According to r2SCAN+rVV10, one K atom on free-standing monolayer 1H-WS2 with two S vacancies, one in each face and as close as they can be (where it lands) has a nearest-neighbor K–S distance of 3.49 Å.

At the rev-vdW-DF2 level, one K atom on a free-standing 1H-NbS₂ monolayer with a top-bottom S vacancy pair at the closest possible separation (at the relaxed adatom position) shows a nearest-neighbor K–S distance of 3.46 Å.